Calculated properties

We ran r²SCAN on Sn5SSe2Te2 (space group R3m) (on the lattice of Pb5SSe2Te2) and found that its mean distance to the closest neighbouring atom is 2.956 Å and its mean distance between the tin site and the 6 closest atoms is 3.153 Å.

When SnAl2Ru3 (space group P-3m1) (on the lattice of Fe3Al2Sn) is calculated with r²SCAN, the mean distance to the closest neighbouring atom is 2.531 Å and the first-shell ⟨d⟩ at the Ru site is 2.754 Å.

When TiSiO4 (space group P2/c) (on the lattice of SnSiO4) is calculated with r²SCAN, the mean distance to the closest neighbouring atom is 1.834 Å and the mean distance between the titanium site and the 6 closest atoms is 2.019 Å.

We ran r²SCAN on Ga2Na2O2SSe (space group Pm) (+2% biaxial strain in the (001) plane, other dimensions held) and found that its mean distance to the closest neighbouring atom is 2.112 Å, its shortest center-to-vertex distance in the Na coordination polyhedron is 2.369 Å and its largest Na–ligand distance in the first coordination shell is 2.405 Å.

When SnZn2S4 (space group I-4) (on the lattice of Zn2SnSe4) is calculated with r²SCAN, the mean distance to the closest neighbouring atom is 2.406 Å and the mean distance between the sulfur site and the 3 closest atoms is 2.423 Å.

We ran r²SCAN on Cd2MgO3 (space group P-3m1) (+1.5% biaxial strain in the (0001) plane, other dimensions held) and found that its mean distance to the closest neighbouring atom is 2.273 Å, its shortest center-to-vertex distance in the Mg coordination polyhedron is 2.194 Å and its largest Mg–ligand distance in the first coordination shell is 2.194 Å.

When In2Al5As4Bi3 (space group R3m) (+1.6% uniaxial strain along [1-100], other dimensions held) is calculated with r²SCAN, the mean distance to the closest neighbouring atom is 2.573 Å, the shortest center-to-vertex distance in the Al coordination polyhedron is 2.468 Å and the largest Al–ligand distance in the first coordination shell is 2.740 Å.

When PtSiP2 (space group P-4m2) (on the lattice of NiSiP2) is calculated with r²SCAN, the mean distance to the closest neighbouring atom is 2.205 Å and the mean distance between the platinum site and the 4 closest atoms is 2.249 Å.

When γ-Si3N4 (space group Fd-3m) (+3% biaxial strain in the (111) plane, other dimensions held) is calculated with HSE06, the mean distance to the closest neighbouring atom is 1.833 Å, the shortest center-to-vertex distance in the Si coordination polyhedron is 1.779 Å and the largest Si–ligand distance in the first coordination shell is 1.912 Å.

When L12 ZnPt3 (space group Pm-3m) (on the lattice of CoPt3) is calculated with r²SCAN, the mean distance to the closest neighbouring atom is 2.737 Å and the mean distance between the zinc site and the 12 closest atoms is 2.737 Å.

We ran r²SCAN on LuScTa2O8 (space group C2) (on the lattice of YLuTa2O8) and found that its mean distance to the closest neighbouring atom is 1.962 Å and its mean distance between the scandium site and the 8 closest atoms is 2.315 Å.

We ran r²SCAN on Sb4GaNAs4 (space group I-4) (on the lattice of In4GaNAs4) and found that its mean distance to the closest neighbouring atom is 2.372 Å and its first-shell ⟨d⟩ at the Sb site is 2.215 Å.

We ran r²SCAN on Mg2BaAs2 (space group Fddd) (on the lattice of BaMg2P2) and found that its mean distance to the closest neighbouring atom is 2.673 Å and its mean distance between the arsenic site and the 4 closest atoms is 2.584 Å.

We ran r²SCAN on InZrHf (space group P4/nmm) (-3.6% biaxial strain in the (110) plane, other dimensions held) and found that its mean distance to the closest neighbouring atom is 2.870 Å, its shortest center-to-vertex distance in the Hf coordination polyhedron is 2.870 Å and its largest Hf–ligand distance in the first coordination shell is 3.266 Å.

We ran r²SCAN on chalcopyrite AgAlSe2 (space group I-42d) (+2% uniaxial strain along [001], other dimensions held) and found that its mean distance to the closest neighbouring atom is 2.478 Å, its shortest center-to-vertex distance in the Ag coordination polyhedron is 2.681 Å and its largest Ag–ligand distance in the first coordination shell is 2.681 Å.